Calculated properties

DFT-r2SCAN run on Sc2PtCuGa4 (1 0 0) (Amm2, orthorhombic), top layer a half layer of ScCu, then Ga finished: Δz of surface Sc (positive away from the slab center) = -0.43 Å, Δz of surface Cu (positive away from the slab center) = -0.45 Å
DFT-r2SCAN run on RbLi6(BO3)2F (0 3 1) (Pnma, orthorhombic), top layer 0.5 F (out of Li2B2O2F), then a half layer of Rb, 0.5 Li (out of 2 Li), 1.5 Li (out of 2 Li), a half layer of Rb, O, LiO, O, Li2B2O2F0.5 (out of Li2B2O2F) and LiO finished: Δz of surface F (positive away from the slab center) = -0.38 Å
DFT-r2SCAN run on MAB phase Mn2AlB2 (Cmmm), (010) surface, ending in half a plane of Al over Mn finished: Δz of surface Al (positive away from the slab center) = -0.01 Å
DFT-r2SCAN run on Ba3Sn5 (Cmcm), (001) surface, ending in half a plane of Ba over Sn finished: Δz of surface Ba (positive away from the slab center) = -0.29 Å
DFT-r2SCAN run on TmNiGa (0 0 1) (Pnma, orthorhombic), top layer Tm, then Ni finished: Δz of surface Tm (positive away from the slab center) = -0.18 Å
DFT-r2SCAN run on K2(H6TeO6)(SeO4) (C2/c, monoclinic), (1 0 -1) surface, top layer K, then H finished: Δz of surface K (positive away from the slab center) = -0.40 Å
DFT-r2SCAN run on CoIn2 (0 0 1) (P-1, triclinic), top layer In, then CoIn2 finished: Δz of surface In (positive away from the slab center) = -0.13 Å
r2SCAN+rVV10 run on GeS (Pmma), (103) surface, ending in S over Ge finished: Δz of surface S (positive away from the slab center) = -0.05 Å
DFT-r2SCAN run on AgAu3Zn2 (Cmmm), (010) surface, ending in Au over Zn finished: Δz of surface Au (positive away from the slab center) = -0.05 Å
DFT-r2SCAN run on gamma-CuTi-type TiAg (1 0 0), top layer a half layer of TiAg, then TiAg finished: Δz of surface Ti (positive away from the slab center) = -0.16 Å, Δz of surface Ag (positive away from the slab center) = -0.06 Å
DFT-r2SCAN run on RuRhGa2 (1 1 0) (Fm-3m, cubic), top layer RuRhGa2, then RuRhGa2 finished: Δz of surface Ru (positive away from the slab center) = -0.08 Å, Δz of surface Rh (positive away from the slab center) = -0.08 Å, Δz of surface Ga (positive away from the slab center) = 0.06 Å
DFT-r2SCAN run on YScO3 (P63cm), (10-10) surface, ending in O over YScO, O and YScO3 finished: Δz of surface O (positive away from the slab center) = 0.00 Å
DFT-r2SCAN run on VAu5 (Cmmm), (001) surface, ending in half a plane of Au over VAu2 finished: Δz of surface Au (positive away from the slab center) = -0.23 Å
DFT-r2SCAN run on MgHf5N6 (C2/m), (10-1) surface, ending in MgHf5N6 over MgHf5N6 finished: Δz of surface N (positive away from the slab center) = 0.02 Å, Δz of surface Hf (positive away from the slab center) = -0.11 Å, Δz of surface Mg (positive away from the slab center) = 0.00 Å
DFT-r2SCAN run on Y2Ni2Au (0 0 1) (Cmmm, orthorhombic), top layer a half layer of Y, then Ni2Au finished: Δz of surface Y (positive away from the slab center) = -0.28 Å
DFT-r2SCAN run on Nb4Mo3Ru (0 1 1) (Pmmm, orthorhombic), top layer a half layer of NbRu, then NbMo finished: Δz of surface Nb (positive away from the slab center) = -0.24 Å, Δz of surface Ru (positive away from the slab center) = -0.32 Å
r2SCAN+rVV10 run on PSe (0 0 1) (P2_1/c, monoclinic), top layer P, then Se finished: Δz of surface P (positive away from the slab center) = 0.06 Å
r2SCAN+U run on BaMnO(BO3) (Pnma, orthorhombic), (1 0 1) surface, top layer O (out of BaO3), then B, Ba, BaO2 (out of BaO3) and O finished: Δz of surface O (positive away from the slab center) = -0.42 Å
DFT-r2SCAN run on BiZnF6 (P-31c), (0001) surface, ending in half a plane of Zn over 3 F finished: Δz of surface Zn (positive away from the slab center) = -2.73 Å
r2SCAN+rVV10 run on CsCl-type BaSe (1 1 1), top layer a half layer of Ba, then Se finished: Δz of surface Ba (positive away from the slab center) = -0.32 Å
DFT-r2SCAN run on GdAg2Si2 (I4/mmm), (101) surface, ending in half a plane of Gd over Ag finished: Δz of surface Gd (positive away from the slab center) = -0.40 Å
DFT-r2SCAN run on L12 Pt3Zn (Pm-3m), (110) surface, ending in half a plane of PtZn over 2 Pt finished: Δz of surface Pt (positive away from the slab center) = -0.21 Å, Δz of surface Zn (positive away from the slab center) = -0.20 Å
DFT-r2SCAN run on B2 SrS (1 1 1), top layer a half layer of Sr, then S finished: Δz of surface Sr (positive away from the slab center) = -0.33 Å
DFT-r2SCAN run on SbP2O6 (1 1 0) (Cmcm, orthorhombic), top layer SbO, then O finished: Δz of surface Sb (positive away from the slab center) = -0.08 Å, Δz of surface O (positive away from the slab center) = 0.07 Å
DFT-r2SCAN run on FeCo2B (1 1 0) (Pnma, orthorhombic), top layer CoB, then FeCo finished: Δz of surface B (positive away from the slab center) = -0.07 Å, Δz of surface Co (positive away from the slab center) = -0.15 Å
DFT-r2SCAN run on Na2ZrGe2O7 (0 1 1) (P-1, triclinic), top layer O, then Zr finished: Δz of surface O (positive away from the slab center) = -0.07 Å
r2SCAN+rVV10 run on Ba2HgS3 (1 0 1) (Pnma, orthorhombic), top layer Hg, then 2 S finished: Δz of surface Hg (positive away from the slab center) = -0.44 Å
DFT-r2SCAN run on scheelite-type HfGeO4 (1 0 1), top layer O, then Ge finished: Δz of surface O (positive away from the slab center) = 0.05 Å
DFT-r2SCAN run on La2Ti2O7 (1 0 0) (P2_1, monoclinic), top layer TiO2, then TiO finished: Δz of surface Ti (positive away from the slab center) = -0.21 Å
r2SCAN+U run on Ba3Mn2PtO9 (01-12) (R-3m, rhombohedral), top layer a half layer of O, then Ba finished: Δz of surface O (positive away from the slab center) = -0.28 Å
DFT-r2SCAN run on YbNi3 (R-3m), (10-11) surface, ending in half a plane of Yb over Ni finished: Δz of surface Yb (positive away from the slab center) = -0.23 Å
r2SCAN+U run on double perovskite Bi2NiMnO6 (0 1 0) (P2_1/c, monoclinic), top layer O, then O and Bi finished: Δz of surface O (positive away from the slab center) = -0.40 Å